DFT results

amorphous gallium zinc oxide (Ga:Zn = 1:5 in atomic ratio) with interstitial hydrogen, simulation cell of 150 atoms, sample ID 5 | r2SCAN + transition-state theory (remark: a learned potential made the glass; not checked against measurements) | H/D diffusivity ratio, D_H/D_D, at 100 °C 1.2 | H/D diffusivity ratio, D_H/D_D, at 200 °C 1.2 | H/D diffusivity ratio, D_H/D_D, at 300 °C 1.2 | H/D diffusivity ratio, D_H/D_D, at 400 °C 1.3